Calculated properties

Task: estimate the AM05 result for Pt4SiGe3 in Pm (remark: doubtful: it includes the strain energy of another functional's geometry).
Answer: energy of mixing from PtSi and PtGe in the Pnma structure 4.229 meV/atom